Simulation summary

CdSiP2 (I-42d), Mn substituting for Si, 1 in 10
functional: SevenNet-l3i5 (machine-learned potential)
substitution energy E_sub: 0.85 eV

ordered Y2Si1.5Ge1.5 (Cm)
functional: vdW-DF-cx
remark: doubtful: it includes the strain energy of another functional's geometry
formation energy from the elements: -0.81 eV atom⁻¹

WMo2Al (P42/mmc), neutral Mo antisite on the Al site (MoAl), 32-atom cell
functional: r2SCAN
mean outward NN displacement Δr around the defect: 0.015 angstrom
greatest distance moved by any host atom: 0.023 angstrom

Ti3NbPt12 (P4/mmm), neutral He interstitial, 32-atom cell
functional: r2SCAN
D(E) averaged from about 0.4 eV below to about 0.4 eV above E_F: 0.815 states/eV per atom

Hf2ZrCu5 (I4/mmm)
functional: SOGGA
remark: doubtful: it includes the strain energy of another functional's geometry
formation energy from the elements: -0.12 eV atom⁻¹

LiScIrSb (F-43m)
functional: r2SCAN+D3(BJ)-ATM
theoretical energy band gap: 1.21 eV

Pt2Ge (I4/mmm)
functional: HSEsol
D(E) averaged from about 0.4 eV below to about 0.4 eV above E_F: 0.231 states/eV per atom

GaAl4P4As (Cm), (010) surface, 7.8 Å film
functional: LAK
E_vac − E_CBM: 4.06 eV